Calculated properties

compound  symmetry  system  method  remark  result  experiment
MgY₂Ag  Fm-3m, cubic  -  OFR2  -  volume 25 Å³ per atom  -
SrPd₄O₈  R-3m, rhombohedral  -  CHGNet 0.3.0 (machine-learned potential)  -  elastic constant C11 166.1 GPa; elastic constant C12 79.23 GPa; elastic constant C13 36.79 GPa; elastic constant C33 64.28 GPa; elastic constant C44 -1.88 GPa  -
Sr₃Ga₃Si₂SbO₁₄  P321, trigonal  with the lattice vectors of Ba₃Ga₃Si₂SbO₁₄  r²SCAN  -  onset of strong absorption (10 per μm) 4.739 eV; reflectance at 589 nm 7.898 %; refractive index at 589 nm 1.782; extinction coefficient at 589 nm 0.000; refractive index at 193 nm 2.027; extinction coefficient at 193 nm 0.207  -
Zr₃Nb₃Ge₂Si  P-62m, hexagonal  -  r²SCAN  -  reflectance at 589 nm 59.95 %; refractive index at 589 nm 3.574; extinction coefficient at 589 nm 3.844; refractive index at 193 nm 1.832; extinction coefficient at 193 nm 1.971  -
Ta₅Mo  Cmmm, orthorhombic  -  GGA-PBEsol  -  density of states within about 0.2 eV of the Fermi level 1.119 states/eV per atom  -
ZrFe2Sb  P63/mmc  -  PET-OMat-S (machine-learned potential)  not the ground state  elastic constant C44 47.18 GPa; Poisson's ratio (Hill average) 0.303; longitudinal speed of sound in a polycrystal 4.933 km/s; transverse speed of sound in a polycrystal 2.624 km/s; elastic Debye temperature 344.0 K  -
TlAsP₂S₆  P2₁, monoclinic  with the lattice vectors of TlSbP₂S₆  r²SCAN  -  hole mass (harmonic mean over directions) 1.730 m_e  -
Cd₅ZnSTe₅  Pmm2, orthorhombic  -  HSE  -  computed band gap 1.5 eV  -
Fe3Ni5  R-3m  -  r²SCAN  -  energy of formation 0.0 eV per atom  -
C₁₇H₂₂B₁₀  P-1, triclinic  at a pressure of 1 GPa  r2SCAN+D3(BJ)  doubtful  mean electron mass 4.02 electron masses  -
Ru6Cu2IrCo6  Cm  +0.8% uniaxial strain along [001]  PET-OMat-S (machine-learned potential)  not the ground state  energy relative to the unstrained cell 0.805 meV/atom; uniaxial stress, positive in tension 2.573 GPa  -
MnNi₅Ga₄  P4/mmm, tetragonal  at a pressure of 20 GPa  r²SCAN  -  lattice constant a 2.815 Å; lattice constant c 13.80 Å; density 9.521 g/cm³; mean distance to the nearest neighbour 2.416 Å; shortest distance from Ni to its first shell of neighbours 2.404 Å; longest distance from Ni to its first shell of neighbours 2.818 Å  -
HfPdCu  I4mm, tetragonal  biaxially strained by -1.5% in the (110) plane  r2SCAN+D3(BJ)-ATM  -  volume 15 Å³ per atom  -
Mg6SSeTe4  P3m1  -  SevenNet-l3i5+D3(BJ) (machine-learned potential)  -  volume 30 Å³ per atom  -
Hf₃SiO₈  I-42m, tetragonal  -  vdW-DF2  -  energy of formation -3.6 eV per atom  -
Fe₇Al  Fm-3m, cubic  -  SevenNet-0 (machine-learned potential)  -  lowest optical phonon at the zone centre (negative if imaginary) 17.17 cm⁻¹  -
InSnBi  P-43m, cubic  -  TM  doubtful  density of states within about 0.4 eV of the Fermi level 0.576 states/eV per atom  -
Nb₄V₂Mo₃  P-3m1, trigonal  biaxially strained by +2% in the (0001) plane  GGA-PBEsol  -  density of states within about 0.2 eV of the Fermi level 1.001 states/eV per atom; mean in-plane stress, positive in tension 5.187 GPa  -
InCr₄NiSe₈  F-43m, cubic  under uniaxial strain of +0.75% in the [001] direction  HSE  doubtful  net moment 0.8 μB per atom  -
Rb₂K₂CdP₂  R-3m, rhombohedral  -  GGA-PBEsol  -  computed smallest direct gap 0.934 eV  -
hexagonal perovskite CsVCl₃  -  -  SCAN  -  largest spin moment on one atom 2.645 μB  ordered moment 1.97 μB (CsNiCl3 type, for V)
TiTe₅  Cmmm, orthorhombic  -  HSE03  -  computed band gap 0.0 eV  -
VO₂  Pbcn, orthorhombic  -  HSE  -  net moment 0.3 μB per atom  -
K7AgO4  Imm2  -  r²SCAN  -  volume 24 Å³ per atom  -
Ag₂ScAlS₂Te₂  C2, monoclinic  -  HSE  -  volume 27 Å³ per atom  -
FeCo4Al5  P4/mmm  -  PET-OMat-S (machine-learned potential)  -  elastic constant C44 139.6 GPa; Poisson's ratio (Hill average) 0.246; longitudinal speed of sound in a polycrystal 7.232 km/s; transverse speed of sound in a polycrystal 4.199 km/s; elastic Debye temperature 612.3 K  -
Co₂Ag₃Al₃  P4/mmm, tetragonal  at a pressure of 2.5 GPa  HSE  -  density of states within about 0.2 eV of the Fermi level 0.227 states/eV per atom; spin polarisation near the Fermi level -5.99 %; largest spin moment on one atom 1.561 μB  -
Ti₂CrRuN₄  P-6m2, hexagonal  -  GGA-PBEsol  -  energy of formation -0.8 eV per atom  -
MnAl2Si  P63/mmc  -  r²SCAN  -  density of states within about 0.2 eV of the Fermi level 0.437 states/eV per atom  -
InAl₃N₂As₂  Cmm2, orthorhombic  -  HSE12s  -  density of states within about 0.2 eV of the Fermi level 0.185 states/eV per atom  -
C₁₈H₁₀O₂  P2₁/c, monoclinic  -  rVV10  -  energy of formation -0.2 eV per atom  -
Sc₂In₂P₃F₃  C2, monoclinic  under uniaxial strain of -3% in the [010] direction  GGA-PBEsol  -  computed smallest direct gap 0.381 eV  -